Computed values

At the LDA level, cubic VCo<sub>3</sub>Te<sub>4</sub> (space group P-43m, no. 215) (remark: without LO-TO splitting) shows a highest phonon wavenumber at q = 0 (without LO–TO splitting) of 294 cm-1.

According to DD-PBE0, trigonal Li<sub>2</sub>BaSe<sub>2</sub> (space group P-3m1, no. 164) has a computed direct band gap of 4.177 eV.

At the PBEsol level, orthorhombic magnesium tin nitride shows an atomic volume of 13.9 A^3/atom.

At the HSE06 level, tetragonal BePbSb<sub>2</sub> (space group I-42d, no. 122) shows an enthalpy of formation of 0.06 eV/atom.

At the MACE-MPA-0 (machine-learned potential) level, monoclinic Cu<sub>2</sub>ZnSnSeS<sub>3</sub> (space group Cm, no. 8) shows a Hill shear modulus of 23.26 GPa, an isotropic Young's modulus in the Voigt–Reuss–Hill (VRH) scheme of 61.97 GPa, a maximum zone-centre vibrational frequency of the computational cell of 290.8 cm-1, an E<sub>mix</sub> (ref. Cu<sub>2</sub>ZnSnS<sub>4</sub> and Cu<sub>2</sub>ZnSnSe<sub>4</sub>, both P-42m) of 3.487 meV atom⁻¹, a Poisson's ratio (Voigt–Reuss–Hill average) of 0.332 and a polycrystalline longitudinal sound velocity of 4.411 km/s.

At the PBEsol level, orthorhombic TiMoN<sub>2</sub> (space group Pmmn, no. 59) shows an enthalpy of formation of -1.23 eV/atom.

At the LDA level, hexagonal YAgAs (space group P6<sub>3</sub>/mmc, no. 194) shows an enthalpy of formation of -0.76 eV/atom.

At the r2SCAN level, rhombohedral HgGa<sub>4</sub>Sb<sub>4</sub>Te (space group R3m, no. 160) (+2% uniaxial strain along [11-20]) (remark: doubtful: differences from other cells or methods may come from unequal k-meshes, smearings or other settings) shows a softest optical mode frequency at q = 0 (negative if unstable) of 20.93 cm-1.